First-principles data

| Formula | Symmetry | Method | Remark | Result | expt. |
|---|---|---|---|---|---|
| CaGa2As2O7 | R32, #155 | DFT (r2SCAN) | - | maximum phonon wavenumber 979 cm^-1; highest LO phonon frequency at Γ 979 cm^-1; DOS-weighted average phonon frequency ω_av 355 cm^-1; Debye temp. (from avg. phonon frequency) 681 K; max. phononic bandgap width 210 cm^-1; zero-point energy (ZPE) 66.1 meV/atom | - |
| Sc4C3 | I-43d, #220 | DFT (r2SCAN) | - | maximum phonon wavenumber 660 cm^-1; highest LO phonon frequency at Γ 660 cm^-1; DOS-weighted average phonon frequency ω_av 342 cm^-1; Debye temp. (from avg. phonon frequency) 656 K; max. phononic bandgap width 73 cm^-1; zero-point energy (ZPE) 63.6 meV/atom | - |
| BiRh3O6 | Cmmm, #65 | DFT (r2SCAN) | may be too low, without LO-TO splitting | maximum phonon wavenumber 683 cm^-1 | - |
| WNiP2 | P63/mmc | DFT (r2SCAN) | - | maximum phonon wavenumber 435 cm^-1; DOS-weighted average phonon frequency ω_av 259 cm^-1; Debye temp. (from avg. phonon frequency) 497 K; max. phononic bandgap width 94 cm^-1; zero-point energy (ZPE) 48.2 meV/atom; c_V(298 K) 0.283 J g⁻¹ K⁻¹ | - |
| warwickite MgScO(BO3) | - | DFT (r2SCAN) | - | maximum phonon wavenumber 1428 cm^-1; highest LO phonon frequency at Γ 1428 cm^-1; DOS-weighted average phonon frequency ω_av 497 cm^-1; Debye temp. (from avg. phonon frequency) 953 K; max. phononic bandgap width 246 cm^-1; zero-point energy (ZPE) 92.4 meV/atom | - |
| Cd4ZnS5 | R3m, #160 | DFT (r2SCAN) | - | maximum phonon wavenumber 330 cm^-1; highest LO phonon frequency at Γ 330 cm^-1; DOS-weighted average phonon frequency ω_av 179 cm^-1; Debye temp. (from avg. phonon frequency) 343 K; max. phononic bandgap width 42 cm^-1; zero-point energy (ZPE) 33.3 meV/atom | - |
| zirconium(IV) silicate | I41/amd, #141 | DFT (r2SCAN) | - | maximum phonon wavenumber 1108 cm^-1; highest LO phonon frequency at Γ 1100 cm^-1; DOS-weighted average phonon frequency ω_av 477 cm^-1; Debye temp. (from avg. phonon frequency) 915 K; max. phononic bandgap width 194 cm^-1; zero-point energy (ZPE) 88.7 meV/atom | Debye temperature 725 K (zircon, from elastic constants set iii) |
| Hf2Ni2InBi | I-42d, #122 | DFT (r2SCAN) | - | maximum phonon wavenumber 240 cm^-1; highest LO phonon frequency at Γ 240 cm^-1; DOS-weighted average phonon frequency ω_av 151 cm^-1; Debye temp. (from avg. phonon frequency) 289 K; max. phononic bandgap width 25 cm^-1; zero-point energy (ZPE) 28.0 meV/atom | - |
| Sr2P2S6 | P21/c, #14 | DFT (r2SCAN) | - | maximum phonon wavenumber 625 cm^-1; highest LO phonon frequency at Γ 625 cm^-1; DOS-weighted average phonon frequency ω_av 246 cm^-1; Debye temp. (from avg. phonon frequency) 472 K; max. phononic bandgap width 104 cm^-1; zero-point energy (ZPE) 45.8 meV/atom | - |
| Y6MnSi2S14 | P3, #143 | DFT (r2SCAN) | - | maximum phonon wavenumber 578 cm^-1; highest LO phonon frequency at Γ 575 cm^-1; DOS-weighted average phonon frequency ω_av 227 cm^-1; Debye temp. (from avg. phonon frequency) 436 K; max. phononic bandgap width 95 cm^-1; zero-point energy (ZPE) 42.2 meV/atom | - |
| Ti8CN7 | Fm-3m, #225 | DFT (r2SCAN) | - | maximum phonon wavenumber 677 cm^-1; DOS-weighted average phonon frequency ω_av 405 cm^-1; Debye temp. (from avg. phonon frequency) 776 K; max. phononic bandgap width 143 cm^-1; zero-point energy (ZPE) 75.2 meV/atom; c_V(298 K) 0.586 J g⁻¹ K⁻¹ | - |
| Ba3MgUS6 | R-3c, #167 | r²SCAN+rVV10 | - | maximum phonon wavenumber 331 cm^-1; highest LO phonon frequency at Γ 328 cm^-1; DOS-weighted average phonon frequency ω_av 170 cm^-1; Debye temp. (from avg. phonon frequency) 326 K; max. phononic bandgap width 0 cm^-1; zero-point energy (ZPE) 31.6 meV/atom | - |
| Ba4OF6 | P42/nmc, #137 | DFT (r2SCAN) | - | maximum phonon wavenumber 401 cm^-1; highest LO phonon frequency at Γ 401 cm^-1; DOS-weighted average phonon frequency ω_av 180 cm^-1; Debye temp. (from avg. phonon frequency) 345 K; max. phononic bandgap width 44 cm^-1; zero-point energy (ZPE) 33.4 meV/atom | - |
| CaY2ZrN4 | P2/m, #10 | DFT (r2SCAN) | has imaginary modes; may be too low, without LO-TO splitting | maximum phonon wavenumber 629 cm^-1 | - |
| Ba2Cu2Te2S | C2/m | r²SCAN+rVV10 | - | maximum phonon wavenumber 278 cm^-1; highest LO phonon frequency at Γ 278 cm^-1; DOS-weighted average phonon frequency ω_av 110 cm^-1; Debye temp. (from avg. phonon frequency) 211 K; max. phononic bandgap width 66 cm^-1; zero-point energy (ZPE) 20.5 meV/atom | - |
| Ca3Al2P4 | C2/c, #15 | DFT (r2SCAN) | - | maximum phonon wavenumber 456 cm^-1; highest LO phonon frequency at Γ 456 cm^-1; DOS-weighted average phonon frequency ω_av 236 cm^-1; Debye temp. (from avg. phonon frequency) 453 K; max. phononic bandgap width 29 cm^-1; zero-point energy (ZPE) 43.9 meV/atom | - |